TiN(111) where the next N layer is entirely NH, reaction N-TiCl3* + NH2 → N-TiCl2(NH2)* + Cl (ligand's substitution by a radical; following N-H* + TiCl4 → N-TiCl3* + HCl; the grafted Ti is bonded to one N and two NH of the surface), cell cross-section 0.93 nm² parallel to the surface; r²SCAN+rVV10; new Ti-N bond length in the product 1.92 angstrom